Formula & Symmetry & System & Functional & Remark & Result \\
\hline
tetragonal TiSrO$_{3}$ & I4/mcm, #140 & Os$_{\mathrm{Ti}}$ center, net spin 2 μB at charge +2 and 3 μB at charge +1 & HISS + one-dimensional multiphonon theory with HSE06 coupling & depends on the cell's size; may include a distortion of the host itself; from an extrapolated curve; such values missed their lab check badly, and real capture can be far faster & direct multiphonon hole capture cross-section at 300 K, charge state +1 6.4e-17 cm² \\
monoclinic ZrO$_{2}$ & - & Ba$_{\mathrm{Zr}}$ center, net spin 2 μB at charge +2 and 1 μB at charge +1 & DD-r²SCAN + one-dimensional multiphonon theory with HSE06 coupling & the same atoms are lower as another defect; the host also self-traps holes; from an extrapolated curve; such values missed their lab check badly, and real capture can be far faster & direct multiphonon hole capture cross-section at 300 K, charge state +1 1.5e-16 cm² \\
4H-SiC & - & Vac$_{\mathrm{Si}}$-S$_{\mathrm{C}}$ pair, on the hexagonal site of C and the quasi-cubic site of Si, net spin 1 μB at charge -1 and 0 μB at charge -2 & r²SCAN + one-dimensional multiphonon theory with HSE06 coupling & the carrier changes its orbital on the way; such values missed their lab check badly, and real capture can be far faster & electron trapping cross-section at 300 K, direct multiphonon mechanism, trap charge -1 before capture 1.3e-18 cm² \\